DFT results

formula; space group; system; functional; result
M'-YTaO4; P2/c; -; r2SCAN; "energy gain upon hole self-trapping 0.50 eV; self-trapped hole level depth 1.84 eV"
MgCdZn2S4; P-4m2; P_S; the study of a defect (r2SCAN, against HSE06's band edges, with one trapped carrier's self-interaction removed); formation energy of the defect with the Fermi level at mid-gap, under growth conditions that favour it 0.97 eV
KNd2Co2Si2; I4/mmm; -; r2SCAN+rVV10; "density 4.72 g cm⁻³; formation energy ΔEcp relative to the most competing phases 79 meV per atom; N(EF) 0.41 per eV per atom"
Na3PtO4; P2/c; -; r2SCANh; formation enthalpy -1.3 eV atom⁻¹
In3W4Se11; P321; carriers: holes; HSE06; "smallest principal hole effective mass (HSE06) 0.46 m₀; mh* in the heaviest direction (HSE06) 2.23 m₀; assured valence-band density of states effective mass at the HSE06 level 0.77 m₀; Nv*K* for holes (HSE06) 2.9; assured HSE06 complexity factor for holes 0.9; smallest HSE06-calculated vertical energy distance from the hole band to the next band near the VB edge 0.36 eV"
Y4HfN5; R-3m; -; r2SCAN; formation enthalpy -2.0 eV atom⁻¹
HfW2O6; P21/c; -; r2SCAN; volume 12 Å3/atom
MgCdZn2Se4; I-42m; -; r2SCAN+rVV10; "density 4.90 g cm⁻³; formation energy ΔEcp relative to the most competing phases 22 meV per atom; crystal binding energy relative to isolated atoms 3.11 eV atom⁻¹"